DFT results

r²SCAN predicts that a germanium atom occupying a zinc lattice site in zincblende zinc telluride (uncharged) has a displacement of Ge from the lattice site of 0.00 Å.